Simulation summary

DD-RSH-CAM gives an interstitial silver atom in triclinic Ge4SeS3 (No. 2) (chemically ordered alloy) (remark: a lower state may be missing; less sure for a partly filled d or f shell; this method missed its lab check) a trap level E_t − E_v (+1/-1) of 1.18 eV and a trap depth E_c − E_t (+1/-1) of 0.40 eV.